Calculated properties

Within GGA-PBEsol, Fe substituting for Rh in MgZnRhO4 (Imma) (1 in 4) is found to have an average DOS within approximately ±0.4 eV of the Fermi level of 0.516 states/eV per atom, a spin polarization ratio near the Fermi energy of -31.60 %, a cell spin magnetic moment of 4.164 μB and a largest single-site spin moment (m_max) of 1.827 μB. Within r²SCAN, a chromium-for-manganese substitution in MnPtPd2 (P4/mmm, tetragonal) (1 in every 8 substituted) is found to have an average DOS within approximately ±0.4 eV of the Fermi level of 0.845 states/eV per atom, a spin polarization ratio near the Fermi energy of 1.05 %, a cell spin magnetic moment of 37.3 μB and a largest single-site spin moment (m_max) of 4.235 μB.